{"compound": "Be₄Te₃Se", "space_group": "P-43m", "method": "DFT (PBE)", "remark": "doubtful: it includes the strain energy of another functional's geometry", "mixing energy relative to BeTe and BeSe in the F-43m structure [meV per atom]": 26.80}